First-principles data

| Formula | Space group | System | Theory | Result |
|---|---|---|---|---|
| CaSc2Pd2 | P4/mbm | - | PET-MAD-S 1.6 (machine-learned potential) | shear modulus (Hill average) 18.94 GPa; Young's modulus (Hill average) 51.85 GPa; elastic constant C11 89.54 GPa; elastic constant C12 63.37 GPa; elastic constant C13 51.71 GPa; elastic constant C33 83.93 GPa |
| Y6NiIn2 | P-62m | neutral Y vacancy (14-fold site), 27-atom cell | r2SCAN | largest shift of a host atom 0.402 Å |